Calculated properties

crystal	space group	system	theory	remark	result
molybdenum	Im3̄m, cubic	tensile axis ∥ [111], all other σij = 0	r2SCAN	past the first instability in r2SCAN	shortest Mo-Mo distance (among the unstrained crystal's neighbours, at the highest stress) 2.66 Å; longest Mo-Mo distance (among the unstrained crystal's neighbours, at the highest stress) 3.41 Å
the (307)[010] symmetric tilt grain boundary in C11b MoSi2	-	-	r2SCAN	-	shortest Mo-Mo distance 3.03 Å; shortest Mo-Si distance 2.38 Å; shortest Si-Si distance 2.29 Å
(336̄2) twin interface in WC-type MoP	-	-	r2SCAN	-	shortest Mo-Mo distance 2.79 Å; shortest Mo-P distance 2.32 Å; shortest P-P distance 2.57 Å